First-principles data

Calculations on interstitial Fe (Fe_i) in zinc-blende BN (in the q = +2 charge state) with DFT-r2SCAN yield a minimum iron–boron separation r_min of 1.82 Å, a Fe–B distance (2nd to 4th nearest B atoms) of 1.83 Å, an iron–nitrogen distance for the 3 closest nitrogen neighbors of 1.89 Å and a d(Fe–N) for the 4th–6th nearest N atoms of 1.93 Å.